Compound	Symmetry	Case	Functional	Remark	Result
La2Au4Ag3	-	(001) film, about 7 Å thick (on the ordered crystal's own axes), with Cu for the outermost Au	DFT-LDA	-	average DOS within approximately ±0.2 eV of the Fermi level 0.670 states/eV per atom
(001)-oriented MnCu2Zn6 surface	C2/m	11.3 Å slab	HSE06 hybrid DFT	not the ground state	average DOS within approximately ±0.2 eV of the Fermi level 0.305 states/eV per atom; highest spin moment of any atom 4.163 μB
(101)-oriented Mg2Sc2Zr surface	I4/mmm	9.5 Å slab	v2-sregTM	-	average DOS within approximately ±0.2 eV of the Fermi level 0.991 states/eV per atom
Co3Pt4Ni2	-	slab model of the (100) surface, thickness: approx. 8 Å, indexing: ordered cell, substitution: Cu for outermost Pt	GGA-PBEsol	-	average DOS within approximately ±0.2 eV of the Fermi level 1.100 states/eV per atom; degree of spin polarisation around E_F -60.14 %; highest spin moment of any atom 2.025 μB
SmScGe	I4/mmm	-	GGA-PBEsol	-	average DOS within approximately ±0.2 eV of the Fermi level 4.168 states/eV per atom; degree of spin polarisation around E_F 91.29 %; highest spin moment of any atom 5.654 μB
Ta5Pd	Cmmm	(010) surface, 20.2 Å film	GGA-PBEsol	-	average DOS within approximately ±0.2 eV of the Fermi level 0.990 states/eV per atom
(100)-oriented Sr8Ag surface	I4/mmm	13.7 Å slab	optB88-vdW	-	average DOS within approximately ±0.2 eV of the Fermi level 1.245 states/eV per atom
(100)-oriented Ti7Rh surface	Immm	4.6 Å slab	vdW-DF2	-	average DOS within approximately ±0.2 eV of the Fermi level 1.710 states/eV per atom
Ta2WMo2	Fmm2	-	HSE06 hybrid DFT	-	average DOS within approximately ±0.2 eV of the Fermi level 0.499 states/eV per atom
(010)-oriented V2Rh3 surface	Immm	5.4 Å slab	r2SCAN meta-GGA	-	average DOS within approximately ±0.2 eV of the Fermi level 1.049 states/eV per atom; degree of spin polarisation around E_F 11.11 %
Y6GaSn2	P-62m	(10-10) surface, 21.3 Å film	GGA-PBEsol	-	average DOS within approximately ±0.2 eV of the Fermi level 1.610 states/eV per atom
LuAlSi	Cmcm	-	r2SCAN meta-GGA	-	average DOS within approximately ±0.2 eV of the Fermi level 0.262 states/eV per atom